compound; space group; case; functional; result
CdH12TeO9; R3; on the lattice of MgH12TeO9; G0W0+BSE; "binding energy of the lowest Q = 0 exciton 1.394 eV; E_opt (first bright exciton) 5.649 eV; refractive index n at 589 nm with electron-hole interaction 1.727"
aluminium tetraoxycarbide; Cmc2₁; -; DFT-LDA; calculated band gap 3.78 eV
rubidium lanthanum rhenium nitride Rb₂LaReN₄; I4̄; -; MS-B86bl; atomic volume 22.7 Å^3/atom
AlMoCo10; R-3; -; SevenNet-l3i5 (machine-learned potential); ΔHf -0.09 eV atom⁻¹